Simulation summary

AgY₄ (I4/mmm)
functional: r²SCAN
ρλ figure of merit along the worst transport axis: 61.4 ×10⁻¹⁶ Ω m²

AuCo₂Hf₅ (I4/mcm)
functional: r²SCAN
ρλ figure of merit along the worst transport axis: 24.8 ×10⁻¹⁶ Ω m²

RuB (P-6m2)
functional: r²SCAN
ρλ figure of merit along the worst transport axis: 24.8 ×10⁻¹⁶ Ω m²

Ga₃Sc₄Si (Pmm2)
functional: r²SCAN
ρλ figure of merit along the worst transport axis: 26.8 ×10⁻¹⁶ Ω m²
spin polarization of the current: 15 %